Computed values

| compound | symmetry | method | mixing energy relative to MnCo3B2 and FeCo3B2 in the Fmm2 structure [meV/atom] | ν_VRH | polycrystalline longitudinal sound velocity [km s⁻¹] | polycrystalline shear wave velocity [km s⁻¹] | elastic Debye temperature θD [K] |
|---|---|---|---|---|---|---|---|
| orthorhombic MnFeCo6B4 | Amm2, #38 | PBEsol | 1.330 | 0.303 | 7.192 | 3.826 | 623.0 |